Computed values

| formula | space group | system | method | remark | result |
|---|---|---|---|---|---|
| B1 yttrium(III) nitride | - | +0.8% (001) biaxial strain | PBEsol | - | strain energy 1.936 meV per atom; average in-plane stress (tensile positive) 3.017 GPa |
| Mg2CdZn3O6 | R3, No. 146 | uniaxial strain ∥ [0001]: +2.4% | PET-OMat-S (machine-learned potential) | - | strain energy 2.583 meV per atom; uniaxial stress (tension positive) 2.785 GPa |
| ZrNbCN | P4mm, No. 99 | -3% (001) biaxial strain | PET-OMAD-S (machine-learned potential) | - | strain energy 44.02 meV per atom; average in-plane stress (tensile positive) -22.24 GPa |
| ordered Si0.5Ge0.2Sn0.3 | R3m, No. 160 | (0001) biaxial strain, ε_∥ = -4.5%, ε_⊥ = 0 | GFN1-xTB (tight binding) | - | strain energy 49.40 meV per atom; average in-plane stress (tensile positive) -7.243 GPa |
| C5Si7 | P3m1, No. 156 | +1.8% [1-100]/[0001] shear strain | Tersoff (force field) | - | strain energy -96.76 meV per atom; shear stress 2.072 GPa |
| ordered MoS0.5Se1.5 | P-6m2, No. 187 | -0.75% (0001) biaxial strain | PET-MAD-S 1.6+D3(BJ) (machine-learned potential) | - | strain energy 1.428 meV per atom; average in-plane stress (tensile positive) -1.557 GPa |
| tetragonal lead titanium oxide | - | -2% (001) biaxial strain | PBEsol | - | strain energy 2.508 meV per atom; average in-plane stress (tensile positive) -1.796 GPa |
| zircon-type scandium(III) phosphate | - | uniaxial strain ∥ [110]: +1.5% | PET-OMat-S (machine-learned potential) | - | strain energy 0.801 meV per atom; uniaxial stress (tension positive) 1.563 GPa |
| Pb2HfTiO6 | Pmm2, No. 25 | +0.8% (001) biaxial strain | PBEsol | - | strain energy 1.147 meV per atom; average in-plane stress (tensile positive) 1.891 GPa |
| InAlPSb | R3m | +4.5% biaxial strain in the (0001) plane | SevenNet-0 (machine-learned potential) | - | strain energy 22.82 meV per atom; average in-plane stress (tensile positive) 2.838 GPa |
| C | Fd-3m | -2% uniaxial strain along [001] | LDA | - | strain energy 7.622 meV per atom; uniaxial stress (tension positive) -21.65 GPa |
| InBPAs | P3m1, No. 156 | -1.6% (10-10) biaxial strain | PET-OMAD-S (machine-learned potential) | - | strain energy 5.781 meV per atom; average in-plane stress (tensile positive) -3.028 GPa |
| ordered Cd0.5Zn0.5Te | R3m, No. 160 | -2.25% (0001) biaxial strain | LDA | - | strain energy 8.698 meV per atom; average in-plane stress (tensile positive) -2.123 GPa |
| Cs2Sn2Cl3Br3 | P-4m2, No. 115 | uniaxial strain ∥ [100]: +2.4% | MACE-MPA-0+D3(BJ) (machine-learned potential) | - | strain energy 3.012 meV per atom; uniaxial stress (tension positive) 1.059 GPa |
| KBe2BO3F2 | R-3c, No. 167 | uniaxial strain ∥ [0001]: +2.4% | PBEsol | - | strain energy 0.324 meV per atom; uniaxial stress (tension positive) 0.655 GPa |
| Ta2W3N5 | Cm, No. 8 | +1.5% (010) biaxial strain | MACE-MPA-0 (machine-learned potential) | - | strain energy 8.664 meV per atom; average in-plane stress (tensile positive) 8.738 GPa |
| CaCd2P2 | P-3m1 | +0.8% uniaxial strain along [11-20] | PBEsol | - | strain energy 0.381 meV per atom; uniaxial stress (tension positive) 0.844 GPa |
| orthorhombic tridymite (silicon(IV) oxide) | C222_1, No. 20 | uniaxial strain ∥ [100]: -2.4% | non-SCC DFTB (tight binding) | - | strain energy 1.162 meV per atom; uniaxial stress (tension positive) -1.125 GPa |
| CdHgZn3Te5 | Cm, No. 8 | uniaxial strain ∥ [001]: +1% | PET-OMat-S (machine-learned potential) | - | strain energy 0.298 meV per atom; uniaxial stress (tension positive) 0.304 GPa |
| Hg2ZnTe3 | Imm2, No. 44 | -0.75% (010) biaxial strain | LDA | - | strain energy 0.892 meV per atom; average in-plane stress (tensile positive) -0.619 GPa |
| Ti8C5 | R-3m, No. 166 | +0.5% (11-20) biaxial strain | PET-OMat-S (machine-learned potential) | - | strain energy 0.701 meV per atom; average in-plane stress (tensile positive) 1.792 GPa |
| ordered Si0.5Sn0.5 | P6_3mc, No. 186 | +1% (0001) biaxial strain | optB88-vdW | - | strain energy 2.272 meV per atom; average in-plane stress (tensile positive) 1.150 GPa |
| Bi2Se3 | Pnma | +2% biaxial strain in the (100) plane, other dimensions held | GFN1-xTB (tight binding) | - | strain energy 9.278 meV per atom; average in-plane stress (tensile positive) 2.795 GPa |
| 8H-zinc(II) sulfide | P6_3mc, No. 186 | -4.5% (0001) biaxial strain | MACE-MPA-0 (machine-learned potential) | - | strain energy 42.19 meV per atom; average in-plane stress (tensile positive) -7.941 GPa |
| delafossite CuAlO2 | R-3m | +0.8% biaxial strain in the (0001) plane | PBEsol | - | strain energy 1.192 meV per atom; average in-plane stress (tensile positive) 2.696 GPa |
| ordered W0.5Mo0.5O3 | Pmm2, No. 25 | uniaxial strain ∥ [001]: +0.75% | PBEsol | - | strain energy 0.167 meV per atom; uniaxial stress (tension positive) 1.006 GPa |
| ordered Hf0.25Ti0.75O2 | P-4m2, No. 115 | +2.25% [110]/[001] shear strain | GFN1-xTB (tight binding) | doubtful: the cells may differ in a second way, such as a distortion that only some of them made, so their differences needn't come from the stated change | strain energy -6.819 meV per atom |
| rocksalt lanthanum mononitride | - | +1.5% [110]/[001] shear strain | r2SCAN | - | strain energy 0.983 meV per atom; shear stress 1.126 GPa |
| CaSn3Se2S2 | P4/mmm | +2% biaxial strain in the (001) plane, other dimensions held | PBEsol | - | strain energy 9.051 meV per atom; average in-plane stress (tensile positive) 2.758 GPa |
| ordered PdSe1.5S0.5 | P2_1, No. 4 | (001) biaxial strain, ε_∥ = +1.5%, ε_⊥ = 0 | rev-vdW-DF2 | doubtful | strain energy 5.656 meV per atom |
| alpha-trisilicon tetranitride | - | (0001) biaxial strain, ε_∥ = -2.4%, ε_⊥ = 0 | GFN1-xTB (tight binding) | - | strain energy 18.57 meV per atom; average in-plane stress (tensile positive) -11.27 GPa |
| ThMn12-type Be12Ti | - | (100) biaxial strain, ε_∥ = +2.25%, ε_⊥ = 0 | PBE | doubtful | strain energy 8.903 meV per atom |